{"formula": "La-Mg-Cu-Sn compound LaMgCuSn2", "sg": "I-4m2, #119", "xc": "DFT-r2SCAN", "Bader partial charge averaged over La sites [e]": 1.46, "Bader partial charge averaged over Mg sites [e]": 1.53, "Bader partial charge averaged over Cu sites [e]": -0.37, "Bader partial charge averaged over Sn sites [e]": -1.30}